First-principles data

r2SCAN predicts that NaBaInAs2 (space group Cmc21) has a lowest direct bandgap of the r²SCAN bands used as model input of 0.65 eV.